Computed values

1. Mn₂FePt₃ (Pmmm), in the Mn₂FeNi₃ lattice: PBEsol (remark: doubtful) DOS within ~0.2 eV of EF 1.168 states/eV per atom
2. ordered W₀.₂₅Mo₀.₇₅Te₂ (P6̄m2), ε_biax = -1.2% in the (0001) plane: rev-vdW-DF2 relative change in the (0001) interplanar spacing 0.629 %
3. OsSe₂ (Pnnm), in the FeSe₂ lattice: PBEsol mean nearest-neighbour distance 2.344 angstrom, Os-site bond length averaged over the 6 nearest neighbours 2.357 angstrom
4. Nb₂VN₃ (C2/m), ε_biax = +3% in the (001) plane: r2SCAN maximum first-shell Nb–neighbour separation r_max 2.242 angstrom, relative change in the (001) interplanar spacing -1.825 %
5. KAgH₂O₂ (Pma2): HSE06@PBE calculated minimum direct band gap 2.909 eV
6. ordered Ca₀.₅Sr₀.₅ZrO₃ (P4/mmm): PBEsol E_f -3.29 eV atom⁻¹
7. Ca5ZnO6 (P-6m2), +3% biaxial strain in the (0001) plane: HSE06@PBE calculated bandgap 3.62 eV
8. ordered Co₂Si₀.₇₅Ge₀.₂₅ (Pm), ferromagnetic (010) planes stacked antiferromagnetically: PBEsol calculated bandgap 0.00 eV
9. ordered Sn₀.₅Si₀.₅O₂ (C222₁): PBEsol (remark: doubtful: it includes the strain energy of another functional's geometry) E_f -2.05 eV atom⁻¹
10. In3AlGa2P6 (P31m): vdW-DF-cx (remark: doubtful: it includes the strain energy of another functional's geometry) E_f -0.27 eV atom⁻¹
11. SrPbZr₂O₆ (P4/mmm), in the SrPbTi₂O₆ lattice: r2SCAN calculated minimum direct band gap 4.089 eV
12. ordered GaAs₀.₈Sb₀.₂ (R3m), ε_biax = -3% in the (101̄0) plane: PBE volume per atom 24.0 Å^3/atom